DFT results

Na1 Nb1 O6 Sb2 in P4mm, tetragonal (external pressure of 4 GPa) was studied in PBE+D3(BJ), where its me* equals 0.56 mₑ.
Within DFT (PBE), In2 La1 N3 in P3̄m1, trigonal is found to have a cell volume per atom of 15 Å³ per atom.